{"compound": "Ta3Te2", "space_group": "I4/mmm", "system": "(001) surface", "method": "r2SCAN+D4", "vacuum work function [eV]": 3.71}
{"compound": "ScRhGa3(101) surface", "space_group": "Pnma, No. 62", "method": "DFT (r2SCAN)", "vacuum work function [eV]": 3.98}
{"compound": "Hf6CN2", "space_group": "P-31m", "system": "(0001) surface", "method": "DFT (r2SCAN)", "vacuum work function [eV]": 4.72}
{"compound": "Tb2Co3Ge5(121) surface", "space_group": "Ibam, No. 72", "method": "DFT-PBEsol", "vacuum work function [eV]": 3.36}